Relaxed structures from a DFT study of these cases:
- an O vacancy with added H near the interface of amorphous Hf0.5Zr0.5O2 on amorphous SiO2
- an O vacancy near the interface of amorphous Hf0.5Zr0.5O2 on amorphous SiO2

They can include metastable forms and reference structures, such as a clean host or a free molecule. Learned potentials proposed many of the starting structures, and made any amorphous part.

A periodic cell (HHf20O149Si35Zr20, charge +2, net moment 1 μB), relaxed in r2SCAN:
225
Lattice="11 0 0 0 11 0 0 0 24.4819" pbc="T T T"
O 6.98 3.735 0.035
Si 7.941 2.421 0.122
Hf 7.961 7.383 0.055
Zr 3.217 10.781 0.202
O 0.662 8.696 0.401
O 1.121 3.306 0.54
O 6.99 1.306 0.909
Hf 4.261 7.611 0.902
O 9.262 2.845 1.007
Zr 10.576 4.717 1.11
O 6.18 8.019 1.18
Hf 10.739 10.315 1.197
O 1.528 0.28 1.268
O 9.01 8.773 1.31
Zr 7.251 10.13 1.427
O 8.646 5.937 1.46
O 3.95 0.888 1.833
O 3.287 9.239 1.941
O 9.057 0.21 1.951
Zr 2.222 2.163 2.017
O 0.637 5.955 2.284
O 4.221 3.372 2.455
O 3.423 6.724 2.526
Hf 5.681 1.965 2.613
O 7.369 3.062 2.94
O 0.21 9.144 2.901
O 5.813 10.809 2.894
O 0.238 1.728 2.956
Hf 9.264 1.988 3.027
Hf 7.836 5.046 3.146
O 9.786 4.216 3.173
O 7.538 9.158 3.248
Hf 1.678 7.723 3.261
Zr 9.342 8.281 3.324
O 1.767 3.654 3.439
Zr 3.698 10.493 3.505
Zr 3.913 5.028 3.647
O 5.91 5.514 3.639
O 2.574 1.083 3.898
O 8.196 0.685 4.313
Zr 0.377 5.067 4.324
O 8.33 6.684 4.294
O 10.948 7.186 4.412
O 5.433 1.684 4.59
O 2.684 8.838 4.607
O 2.185 6.041 4.692
Zr 6.699 10.149 4.793
Hf 1.153 2.103 4.926
O 10.02 2.456 5.152
O 9.273 9.149 5.246
O 4.686 10.212 5.247
O 3.943 3.925 5.416
O 7.564 4.45 5.413
O 6.161 8.221 5.448
O 0.322 0.272 5.522
Zr 6.508 6.262 5.699
O 4.433 6.38 5.652
O 1.274 3.899 5.912
Zr 9.27 0.441 5.995
O 10.166 5.367 5.97
Zr 9.842 7.401 6.207
Hf 4.163 8.415 6.198
Hf 4.568 2.178 6.268
O 2.538 1.594 6.531
Zr 9.016 3.735 6.52
Hf 2.786 5.213 6.633
O 7.355 10.703 6.662
Zr 0.944 10.19 7.046
O 8.085 6.842 7.054
O 0.487 8.169 7.125
O 8.547 1.878 7.207
O 2.79 9.525 7.493
O 4.884 0.657 7.622
O 6.076 2.882 7.584
O 9.925 10.412 7.716
O 3.391 6.91 7.779
O 5.179 8.82 7.917
O 3.521 3.758 8.048
O 1.246 5.687 8.016
O 5.95 5.771 8.054
Zr 6.887 0.939 8.174
Zr 2.095 2.135 8.448
O 9.114 4.439 8.421
O 0.388 3.066 8.544
O 1.044 0.411 8.606
Hf 1.713 7.638 8.748
Hf 7.919 6.116 8.953
Hf 5.329 4.045 9.089
Hf 4.186 10.275 9.067
O 9.867 6.721 9.316
Zr 0.019 4.788 9.384
Hf 4.937 7.407 9.372
O 6.232 10.637 9.638
O 3.356 1.259 9.744
O 8.424 1.269 9.732
Zr 10.23 10.888 9.713
O 6.977 7.643 9.802
O 3.229 8.486 9.815
O 0.451 9.084 9.755
O 7.098 4.604 10.088
O 4.297 5.503 10.416
O 5.677 2.543 10.451
O 1.147 6.568 10.456
O 9.093 9.402 10.747
Hf 8.053 2.931 10.786
O 1.493 4.079 10.929
O 0.034 1.107 11.029
Zr 10.4 7.783 10.954
Zr 7.02 9.366 11.029
O 9.862 3.758 11.067
H 4.715 5.576 11.289
O 4.155 10.512 11.399
O 5.14 8.121 11.476
Hf 4.253 1.529 11.585
O 8.899 6.639 11.796
Hf 0.363 2.729 12.036
Hf 1.894 5.662 12.181
Si 4.238 9.16 12.319
O 7.237 10.841 12.324
O 2.519 2.074 12.501
O 7.85 2.384 12.623
O 0.505 7.082 12.768
O 2.818 8.668 12.936
O 7.223 8.109 13.055
Si 6.991 1.143 13.245
O 5.419 1.533 13.15
O 3.482 5.949 13.317
Si 8.336 6.926 13.26
O 0.889 4.442 13.49
O 5.146 9.567 13.624
O 0.399 1.871 13.847
Si 1.947 1.484 13.962
O 2.186 10.907 13.971
O 7.731 5.66 14.051
O 9.451 7.677 14.183
Si 0.028 7.433 14.313
Si 6.22 8.567 14.298
Si 2.248 9.357 14.319
Si 4.37 5.999 14.678
O 5.48 7.194 14.694
O 0.787 8.788 14.691
O 7.458 0.863 14.759
O 5.029 4.524 14.828
O 9.645 4.148 14.869
Si 0.2 4.59 15.001
O 2.8 2.184 15.108
O 0.371 6.194 15.27
Si 8.27 4.851 15.367
O 7.175 9.3 15.369
O 3.221 9.077 15.555
Si 7.783 10.752 15.864
O 7.189 3.807 15.963
O 3.542 6.249 16.057
Si 5.58 3.78 16.176
O 0.812 3.842 16.266
O 9.36 10.836 16.25
O 5.039 2.267 16.384
Si 3.489 1.842 16.535
O 8.63 5.93 16.521
O 3.219 0.312 16.898
O 0.444 1.292 17.012
Si 3.451 9.738 17.012
O 7.053 0.077 17.258
Si 1.054 2.753 17.449
Si 10.088 0.542 17.527
O 4.968 4.573 17.464
Si 4.261 6.039 17.51
O 4.966 9.558 17.451
O 2.657 2.682 17.642
O 5.519 7.019 17.754
Si 8.933 5.775 18.105
O 2.502 8.982 18.061
Si 6.219 10.136 18.249
O 9.23 1.692 18.305
O 9.009 4.22 18.456
O 10.257 6.596 18.511
O 3.168 6.415 18.64
O 10.342 10.419 18.665
O 0.353 3.167 18.844
O 7.043 8.843 18.77
O 7.748 6.337 19.001
Si 6.515 7.329 18.986
Si 9.762 2.986 19.132
Si 2.625 7.851 19.213
O 5.842 0.045 19.523
O 1.192 7.649 19.844
Si 10.658 7.232 19.943
Si 9.808 10.153 20.176
O 5.828 7.065 20.416
O 3.615 8.422 20.377
O 9.812 8.552 20.363
O 8.324 10.722 20.471
Si 6.882 0.415 20.699
O 9.492 2.881 20.726
O 7.044 2.01 20.805
O 10.442 6.134 21.128
O 10.816 10.92 21.198
Si 4.607 7.562 21.329
Si 8.164 2.814 21.647
O 3.75 6.321 21.897
O 7.608 4.284 22.008
O 6.204 10.917 22.075
O 5.273 8.471 22.508
Si 0.35 0.35 22.648
O 0.982 7.519 22.613
O 0.915 1.887 22.656
Si 10.607 6.596 22.677
O 5.065 4.242 22.805
O 2.467 4.144 22.883
Si 3.746 5.157 23.028
O 1.653 10.299 22.982
O 8.397 2.048 23.083
Si 6.037 9.747 23.136
Si 6.575 4.639 23.208
O 9.351 7.448 23.176
Si 1.524 8.688 23.548
Si 1.859 2.826 23.593
O 6.708 6.174 23.608
O 10.737 5.383 23.758
O 10.352 0.059 23.857
O 7.443 9.378 23.86
O 3.094 8.639 23.974
O 2.994 1.837 24.222
O 5.205 10.307 24.433
O 3.826 5.913 24.455

A periodic cell (HHf20O149Si35Zr20, charge +3), relaxed in r2SCAN:
225
Lattice="11 0 0 0 11 0 0 0 24.4819" pbc="T T T"
O 6.968 3.73 0.046
Hf 7.957 7.384 0.045
Si 7.938 2.421 0.12
Zr 3.206 10.787 0.19
O 0.648 8.693 0.397
O 1.117 3.309 0.541
O 6.993 1.301 0.914
Hf 4.26 7.616 0.895
O 9.257 2.847 1.013
Zr 10.579 4.723 1.102
O 6.178 8.027 1.195
Hf 10.733 10.312 1.187
O 1.524 0.279 1.276
O 9.001 8.771 1.318
Zr 7.242 10.118 1.426
O 8.649 5.931 1.452
O 3.947 0.884 1.83
O 9.058 0.205 1.97
Zr 2.221 2.165 2.006
O 3.26 9.222 1.965
O 0.636 5.964 2.293
O 4.227 3.371 2.444
O 3.429 6.719 2.527
Hf 5.684 1.962 2.597
O 7.369 3.06 2.947
O 0.212 9.144 2.905
O 5.81 10.808 2.898
O 0.239 1.75 2.962
Hf 9.26 1.986 3.023
Hf 7.843 5.043 3.123
O 9.785 4.22 3.182
Hf 1.689 7.732 3.259
Zr 9.347 8.29 3.33
O 7.537 9.161 3.264
O 1.785 3.664 3.44
Zr 3.696 10.495 3.499
Zr 3.912 5.022 3.627
O 5.915 5.514 3.637
O 2.575 1.086 3.897
O 8.19 0.688 4.333
Zr 0.379 5.076 4.319
O 8.322 6.682 4.294
O 10.95 7.189 4.424
O 5.437 1.685 4.588
O 2.683 8.834 4.638
O 2.193 6.04 4.695
Zr 6.704 10.166 4.793
Hf 1.151 2.111 4.909
O 10.012 2.453 5.169
O 9.28 9.148 5.265
O 4.688 10.223 5.25
O 3.969 3.934 5.424
O 7.551 4.445 5.438
O 0.317 0.28 5.509
O 6.176 8.249 5.494
Zr 6.517 6.271 5.659
O 4.446 6.405 5.652
O 1.287 3.897 5.917
Zr 9.27 0.459 6.008
O 10.17 5.363 5.974
Zr 9.841 7.394 6.213
Hf 4.184 8.434 6.2
Hf 4.564 2.176 6.25
O 2.547 1.599 6.521
Zr 9.012 3.737 6.526
Hf 2.792 5.223 6.615
O 7.354 10.704 6.694
Zr 0.952 10.179 7.003
O 8.083 6.816 7.063
O 0.502 8.163 7.133
O 8.531 1.879 7.236
O 2.81 9.56 7.488
O 4.883 0.625 7.636
O 6.07 2.84 7.596
O 9.957 10.423 7.716
O 3.395 6.916 7.78
O 3.518 3.766 8.042
O 1.257 5.681 8.026
O 5.162 8.827 7.985
O 5.921 5.79 8.099
Zr 6.889 0.91 8.207
Zr 2.059 2.186 8.412
O 9.1 4.45 8.428
O 0.329 3.058 8.513
O 1.106 0.393 8.583
Hf 1.719 7.63 8.752
Hf 7.928 6.125 8.972
Hf 5.329 4.023 9.081
Hf 4.085 10.363 9.052
O 9.88 6.726 9.325
Hf 4.952 7.373 9.339
Zr 0.005 4.787 9.377
O 3.358 1.322 9.699
O 6.112 10.541 9.691
Zr 10.293 10.882 9.701
O 8.375 1.213 9.759
O 6.972 7.679 9.775
O 3.261 8.505 9.798
O 0.48 9.085 9.769
O 7.092 4.602 10.089
O 5.681 2.539 10.45
O 4.291 5.505 10.392
O 1.163 6.576 10.461
Hf 8.037 2.924 10.784
O 9.145 9.417 10.758
O 1.472 4.079 10.912
O 0.056 1.135 10.992
Zr 10.431 7.774 10.971
O 9.843 3.758 11.059
Zr 7.118 9.394 11.071
H 4.7 5.555 11.272
O 5.171 8.279 11.334
O 4 10.575 11.376
Hf 4.216 1.568 11.584
O 8.883 6.668 11.777
Hf 0.343 2.741 12.043
Hf 1.885 5.649 12.188
Si 4.213 9.216 12.255
O 7.274 10.872 12.333
O 2.492 2.106 12.501
O 7.826 2.418 12.63
O 0.5 7.07 12.77
O 2.836 8.651 12.909
O 7.21 8.128 13.024
O 5.403 1.522 13.123
Si 6.981 1.173 13.257
O 3.492 5.943 13.283
Si 8.329 6.944 13.252
O 0.88 4.438 13.493
O 5.15 9.6 13.543
O 0.373 1.848 13.833
O 2.187 10.9 13.92
Si 1.925 1.475 13.955
O 7.723 5.685 14.043
O 9.449 7.707 14.158
Si 0.023 7.439 14.316
Si 6.194 8.599 14.266
Si 2.265 9.354 14.293
O 5.455 7.225 14.644
Si 4.365 6.009 14.659
O 0.806 8.784 14.674
O 7.431 0.896 14.77
O 9.628 4.155 14.846
O 5.03 4.539 14.807
Si 0.181 4.59 15.005
O 2.775 2.175 15.099
O 0.351 6.196 15.268
O 7.147 9.332 15.333
Si 8.258 4.862 15.359
O 3.248 9.095 15.524
O 7.176 3.818 15.949
Si 7.762 10.772 15.866
O 3.536 6.264 16.032
Si 5.566 3.788 16.161
O 9.34 10.847 16.243
O 0.788 3.838 16.265
O 5.023 2.275 16.355
Si 3.475 1.844 16.526
O 8.629 5.939 16.508
O 3.21 0.314 16.885
O 0.431 1.289 17.01
Si 3.447 9.741 16.998
O 7.034 0.08 17.261
O 4.945 4.577 17.443
Si 10.072 0.543 17.528
Si 1.041 2.749 17.451
Si 4.242 6.045 17.495
O 4.956 9.561 17.452
O 2.645 2.685 17.631
O 5.502 7.022 17.746
O 2.488 8.973 18.028
Si 8.924 5.778 18.096
O 9.217 1.694 18.305
Si 6.206 10.137 18.256
O 9.008 4.222 18.437
O 10.243 6.606 18.505
O 3.142 6.413 18.617
O 10.32 10.415 18.662
O 0.344 3.163 18.846
O 7.033 8.841 18.766
O 7.729 6.329 18.985
Si 6.501 7.327 18.978
Si 9.751 2.99 19.128
Si 2.609 7.853 19.194
O 5.829 0.042 19.532
O 1.178 7.667 19.834
Si 10.647 7.239 19.937
Si 9.791 10.153 20.175
O 5.819 7.062 20.411
O 3.608 8.42 20.353
O 9.797 8.553 20.369
O 8.309 10.723 20.477
Si 6.869 0.419 20.706
O 9.476 2.895 20.722
O 7.029 2.014 20.811
O 10.44 6.136 21.122
O 10.802 10.922 21.197
Si 4.595 7.565 21.315
Si 8.152 2.821 21.646
O 3.738 6.327 21.893
O 7.596 4.289 22.019
O 6.192 10.925 22.086
O 5.256 8.474 22.502
Si 0.337 0.356 22.643
O 0.981 7.521 22.609
O 0.904 1.891 22.656
Si 10.608 6.595 22.668
O 5.052 4.245 22.816
O 2.456 4.151 22.884
Si 3.734 5.165 23.025
O 1.64 10.304 22.985
O 8.394 2.054 23.083
Si 6.024 9.745 23.134
Si 6.562 4.638 23.218
O 9.35 7.441 23.176
Si 1.514 8.691 23.545
Si 1.849 2.831 23.587
O 6.692 6.173 23.628
O 10.742 5.385 23.756
O 10.343 0.067 23.859
O 7.432 9.373 23.861
O 3.083 8.651 23.983
O 2.983 1.841 24.224
O 5.194 10.294 24.443
O 3.812 5.924 24.453

A periodic cell (HHf20O149Si35Zr20, charge +3), relaxed in r2SCAN:
225
Lattice="11 0 0 0 11 0 0 0 24.4819" pbc="T T T"
O 7.005 3.727 0.047
Si 7.953 2.406 0.139
Hf 7.956 7.394 0.059
Zr 3.22 10.768 0.256
O 0.689 8.675 0.463
O 1.115 3.317 0.565
O 7.006 1.297 0.944
Hf 4.253 7.588 0.928
O 9.262 2.834 1.047
Zr 10.566 4.716 1.129
O 6.167 8.028 1.19
Hf 10.732 10.29 1.233
O 1.51 0.272 1.337
O 8.995 8.757 1.36
O 8.623 5.918 1.452
Zr 7.24 10.127 1.458
O 3.936 0.881 1.893
O 9.057 0.188 2.012
Zr 2.205 2.164 2.047
O 3.309 9.247 1.971
O 0.576 5.982 2.335
O 4.199 3.353 2.475
O 3.373 6.714 2.54
Hf 5.66 1.951 2.693
O 0.209 1.759 3.007
O 7.347 3.052 2.977
O 0.178 9.137 2.966
O 5.803 10.816 2.951
Hf 9.23 1.98 3.059
Hf 7.803 5.037 3.106
O 9.746 4.221 3.207
Hf 1.64 7.71 3.305
O 7.498 9.136 3.284
O 1.748 3.685 3.436
Zr 9.313 8.286 3.388
Zr 3.673 10.492 3.55
Zr 3.858 5.006 3.634
O 5.874 5.499 3.62
O 2.55 1.093 3.968
O 8.267 6.654 4.311
O 8.149 0.673 4.359
Zr 0.313 5.082 4.359
O 10.889 7.189 4.5
O 2.675 8.818 4.644
O 5.366 1.708 4.677
O 2.144 6.051 4.707
Zr 6.686 10.131 4.838
Hf 1.095 2.113 4.938
O 9.939 2.46 5.21
O 9.167 9.123 5.333
O 4.674 10.189 5.28
O 3.883 3.913 5.411
O 0.236 0.285 5.513
O 7.475 4.41 5.467
O 6.153 8.226 5.548
Zr 6.491 6.245 5.646
O 4.428 6.365 5.666
O 1.226 3.912 5.891
O 10.093 5.359 6.032
Zr 9.199 0.484 6.054
Hf 4.16 8.396 6.228
Hf 4.454 2.2 6.349
Zr 9.761 7.385 6.303
O 2.41 1.582 6.636
Zr 8.935 3.745 6.574
Hf 2.744 5.212 6.609
O 7.301 10.707 6.744
Zr 0.942 10.279 7.038
O 7.992 6.747 7.128
O 0.416 8.271 7.14
O 8.407 1.904 7.248
O 2.76 9.535 7.471
O 4.786 0.581 7.637
O 5.911 2.842 7.741
O 3.306 6.923 7.744
O 9.954 10.52 7.775
O 1.15 5.697 7.901
O 3.419 3.73 8.023
O 5.066 8.778 8.059
Zr 6.793 0.948 8.229
O 0.176 3.042 8.344
O 5.802 5.768 8.267
Zr 1.945 2.236 8.538
O 8.951 4.408 8.528
O 1.147 0.357 8.719
Hf 1.63 7.618 8.68
Hf 4.016 10.296 9.023
Hf 7.852 6.142 9.103
O 9.854 6.758 9.211
Hf 5.146 4.1 9.268
Zr 10.921 4.779 9.268
Hf 4.8 7.286 9.46
O 6.029 10.568 9.688
O 8.315 1.227 9.772
O 3.362 1.376 9.779
O 6.854 7.73 9.768
O 3.141 8.475 9.823
O 0.416 9.04 9.841
Zr 10.253 10.847 9.763
O 6.981 4.622 10.198
O 1.083 6.447 10.309
O 3.945 5.503 10.371
O 5.674 2.547 10.591
O 1.516 3.891 10.647
Hf 8.031 2.974 10.743
O 9.084 9.381 10.789
O 0.009 1.137 11.02
O 9.856 3.796 11.039
Zr 10.425 7.704 10.979
Zr 7.055 9.4 11.001
O 5.128 8.275 11.383
Hf 4.226 1.512 11.545
O 8.707 6.534 11.488
O 4.007 10.554 11.459
Hf 2.216 5.557 11.822
Hf 0.356 2.791 11.983
O 7.096 10.967 12.249
Si 4.247 9.215 12.353
O 2.564 2.108 12.5
O 7.876 2.452 12.62
O 0.797 7.025 12.559
O 7.244 8.125 12.949
Si 8.328 6.891 13.01
O 2.893 8.664 13.01
Si 7.109 1.196 13.264
O 1.016 4.438 13.28
O 3.492 5.975 13.279
O 5.462 1.631 13.375
O 9.647 7.687 13.567
O 5.224 9.604 13.615
O 0.405 1.952 13.822
Si 1.927 1.489 13.927
O 2.065 10.903 13.877
O 7.825 5.73 13.982
Si 0.177 7.366 14.036
H 5.136 1.871 14.263
Si 6.292 8.568 14.255
Si 2.231 9.383 14.32
Si 4.386 6.033 14.615
O 5.53 7.212 14.636
O 0.798 8.72 14.609
O 7.607 0.839 14.732
O 9.696 4.119 14.66
Si 0.27 4.549 14.776
O 5.062 4.558 14.769
O 2.882 2.073 15.063
O 0.327 6.156 15.057
Si 8.375 4.854 15.26
O 7.315 9.271 15.287
O 3.186 9.241 15.584
O 7.247 3.842 15.845
Si 7.906 10.71 15.849
O 3.585 6.293 16.009
O 0.843 3.844 16.092
Si 5.644 3.855 16.121
O 5.077 2.325 16.265
O 9.47 10.805 16.258
O 8.778 5.882 16.441
Si 3.522 1.892 16.544
O 0.511 1.335 16.978
O 3.293 0.405 17.063
Si 3.481 9.813 17.063
O 7.124 0.057 17.199
Si 1.067 2.838 17.353
O 5.04 4.626 17.411
O 5.022 9.604 17.387
Si 10.182 0.553 17.53
O 2.68 2.827 17.549
Si 4.283 6.079 17.471
O 5.509 7.083 17.749
Si 8.975 5.757 18.053
O 2.561 9.012 18.097
Si 6.265 10.164 18.22
O 9.29 1.693 18.276
O 8.95 4.207 18.444
O 10.303 6.539 18.518
O 3.172 6.411 18.594
O 0.348 3.274 18.731
O 10.459 10.456 18.683
O 7.06 8.87 18.77
O 7.766 6.372 18.872
Si 6.535 7.354 18.968
Si 9.778 3.009 19.099
Si 2.659 7.842 19.217
O 5.904 0.105 19.471
O 1.225 7.635 19.845
Si 10.69 7.213 19.94
Si 9.867 10.153 20.171
O 9.842 8.547 20.314
O 5.89 7.056 20.413
O 3.667 8.384 20.375
O 8.379 10.735 20.421
Si 6.938 0.42 20.675
O 9.539 2.889 20.703
O 7.1 2.011 20.817
O 10.457 6.144 21.147
O 10.845 10.888 21.243
Si 4.662 7.537 21.336
Si 8.222 2.817 21.654
O 3.803 6.297 21.907
O 7.656 4.282 22.021
O 6.255 10.88 22.03
O 5.301 8.461 22.518
O 0.987 7.528 22.642
Si 0.36 0.337 22.693
O 0.92 1.876 22.696
Si 10.61 6.608 22.696
O 5.101 4.218 22.813
O 2.496 4.124 22.908
Si 3.782 5.133 23.041
O 1.664 10.293 23.047
O 8.442 2.053 23.099
Si 6.049 9.756 23.132
Si 6.609 4.626 23.214
O 9.358 7.469 23.191
Si 1.865 2.822 23.627
O 6.728 6.165 23.612
Si 1.536 8.677 23.596
O 10.733 5.397 23.786
O 10.355 0.039 23.896
O 7.443 9.393 23.894
O 3.11 8.622 24.009
O 2.979 1.831 24.29
O 5.2 10.35 24.403
O 3.857 5.888 24.471

A periodic cell (HHf20O149Si35Zr20, charge +3), relaxed in r2SCAN:
225
Lattice="11 0 0 0 11 0 0 0 24.4819" pbc="T T T"
O 3.85 5.874 0.003
Si 7.962 2.392 0.149
O 7.017 3.717 0.071
Hf 7.953 7.391 0.06
Zr 3.212 10.757 0.263
O 0.675 8.659 0.46
O 1.108 3.313 0.568
O 7.009 1.283 0.948
Hf 4.25 7.579 0.933
O 9.271 2.819 1.056
Zr 10.56 4.718 1.128
O 6.163 8.031 1.198
Hf 10.726 10.272 1.234
O 1.499 0.259 1.35
O 8.622 5.896 1.429
O 8.987 8.741 1.376
Zr 7.239 10.117 1.472
O 3.924 0.871 1.9
O 9.061 0.177 2.025
O 3.308 9.239 1.979
Zr 2.197 2.159 2.051
O 0.562 5.982 2.344
O 4.194 3.34 2.467
O 3.361 6.708 2.544
Hf 5.655 1.938 2.681
O 0.212 1.766 3.02
O 7.344 3.035 2.974
O 0.176 9.124 2.974
O 5.794 10.806 2.951
Hf 9.23 1.972 3.068
Hf 7.787 5.022 3.08
O 9.735 4.218 3.208
Hf 1.637 7.7 3.322
O 7.498 9.142 3.305
O 1.755 3.692 3.433
Zr 9.311 8.284 3.414
Zr 3.839 4.99 3.626
O 5.857 5.494 3.591
Zr 3.663 10.487 3.556
O 2.553 1.098 3.983
O 8.247 6.643 4.282
O 8.148 0.664 4.372
Zr 0.299 5.076 4.365
O 10.879 7.178 4.524
O 5.373 1.69 4.668
O 2.137 6.044 4.71
O 2.666 8.818 4.661
Zr 6.674 10.143 4.848
Hf 1.089 2.11 4.948
O 9.923 2.459 5.213
O 4.659 10.197 5.293
O 3.88 3.9 5.412
O 7.443 4.404 5.435
O 9.165 9.099 5.36
O 0.224 0.286 5.51
Zr 6.488 6.254 5.609
O 6.145 8.238 5.552
O 4.427 6.369 5.667
O 1.222 3.909 5.885
O 10.072 5.341 6.039
Zr 9.191 0.479 6.073
Hf 4.164 8.401 6.248
Hf 4.443 2.173 6.329
Zr 9.761 7.37 6.341
Zr 8.89 3.737 6.549
O 2.402 1.563 6.649
Hf 2.744 5.205 6.607
O 7.294 10.702 6.761
Zr 0.952 10.283 7.03
O 7.968 6.726 7.119
O 0.432 8.275 7.133
O 8.392 1.9 7.259
O 2.754 9.516 7.504
O 4.787 0.572 7.643
O 5.903 2.851 7.694
O 3.322 6.904 7.763
O 9.964 10.5 7.77
O 1.143 5.703 7.872
O 3.403 3.734 8.037
O 5.063 8.782 8.079
Zr 6.773 0.944 8.244
O 0.173 3.01 8.319
O 5.783 5.771 8.298
O 8.925 4.391 8.509
Zr 1.961 2.212 8.569
O 1.141 0.335 8.726
Hf 1.639 7.62 8.662
Hf 7.837 6.136 9.116
Hf 3.989 10.332 9.073
Hf 5.158 4.064 9.232
Zr 10.884 4.742 9.204
O 9.849 6.759 9.158
Hf 4.812 7.311 9.456
O 6.009 10.578 9.72
O 8.337 1.171 9.767
O 3.374 1.345 9.763
O 6.845 7.724 9.774
O 3.136 8.462 9.845
O 0.438 9.006 9.847
Zr 10.252 10.832 9.757
O 6.973 4.607 10.198
O 1.063 6.375 10.273
O 5.711 2.503 10.481
O 3.911 5.471 10.453
O 1.512 3.841 10.606
Hf 8.03 2.942 10.724
O 9.107 9.333 10.738
O 0.023 1.112 11.025
O 9.866 3.785 11.005
Zr 10.423 7.68 10.952
Zr 7.086 9.423 11.002
O 8.68 6.495 11.419
O 5.135 8.311 11.405
O 3.972 10.59 11.487
Hf 4.273 1.565 11.624
Hf 2.198 5.468 11.669
Hf 0.335 2.76 11.99
O 7.291 10.862 12.314
Si 4.305 9.29 12.376
O 2.547 2.162 12.511
O 0.91 7.041 12.508
O 7.898 2.41 12.574
Si 8.335 6.863 12.947
O 7.259 8.097 12.94
O 2.975 8.662 13.084
Si 7.059 1.177 13.234
O 5.479 1.539 13.166
O 1.048 4.442 13.25
H 3.236 7.193 13.283
O 3.483 6.213 13.379
O 9.705 7.654 13.403
O 5.279 9.626 13.644
O 0.405 1.968 13.839
O 2.047 10.92 13.789
Si 1.938 1.515 13.932
O 7.852 5.732 13.958
Si 0.218 7.36 13.955
Si 6.37 8.604 14.262
Si 2.211 9.445 14.339
O 9.709 4.113 14.621
O 0.798 8.722 14.56
O 7.585 0.889 14.725
Si 0.281 4.548 14.742
Si 4.456 6.1 14.739
O 5.595 7.257 14.71
O 5.002 4.588 14.763
O 0.326 6.165 14.996
O 2.848 2.028 15.121
Si 8.387 4.84 15.232
O 7.407 9.302 15.27
O 3.137 9.336 15.615
O 7.227 3.854 15.786
Si 7.945 10.775 15.82
Si 5.633 3.841 16.101
O 0.849 3.881 16.08
O 3.602 6.368 16.079
O 9.513 10.873 16.221
O 5.069 2.348 16.356
O 8.799 5.853 16.424
Si 3.527 1.902 16.588
O 0.529 1.376 16.995
Si 3.511 9.855 17.1
O 7.198 0.077 17.203
O 3.292 0.439 17.186
O 5.077 9.658 17.306
Si 1.073 2.884 17.354
O 5.095 4.682 17.388
Si 10.196 0.589 17.523
Si 4.292 6.092 17.545
O 2.681 2.881 17.559
O 5.459 7.15 17.844
Si 8.973 5.764 18.042
O 2.648 8.985 18.126
Si 6.296 10.201 18.192
O 9.3 1.721 18.276
O 8.916 4.226 18.474
O 10.304 6.541 18.509
O 0.334 3.332 18.721
O 3.16 6.367 18.659
O 10.457 10.477 18.67
O 7.761 6.411 18.829
O 7.065 8.91 18.785
Si 6.547 7.399 19.007
Si 9.773 3.035 19.105
Si 2.678 7.825 19.256
O 5.909 0.138 19.442
O 1.219 7.665 19.839
Si 10.686 7.225 19.929
Si 9.865 10.166 20.156
O 9.831 8.557 20.291
O 3.68 8.356 20.422
O 8.383 10.756 20.414
O 5.949 7.089 20.471
Si 6.932 0.423 20.665
O 9.536 2.893 20.709
O 7.089 2.011 20.841
O 10.453 6.155 21.137
O 10.845 10.882 21.24
Si 4.688 7.52 21.377
Si 8.222 2.813 21.665
O 3.838 6.262 21.918
O 7.658 4.278 22.042
O 6.242 10.84 22
O 0.985 7.523 22.638
O 5.296 8.438 22.579
Si 0.354 0.327 22.694
O 0.912 1.867 22.701
Si 10.606 6.605 22.691
O 2.497 4.109 22.913
O 5.105 4.184 22.852
O 8.446 2.046 23.108
Si 3.789 5.107 23.06
Si 6.047 9.755 23.143
O 1.659 10.285 23.052
Si 6.612 4.612 23.239
O 9.351 7.463 23.188
Si 1.856 2.811 23.633
O 6.718 6.153 23.633
Si 1.529 8.669 23.598
O 10.733 5.393 23.78
O 10.35 0.025 23.898
O 7.443 9.4 23.905
O 3.1 8.613 24.021
O 2.968 1.819 24.299
O 5.193 10.366 24.4
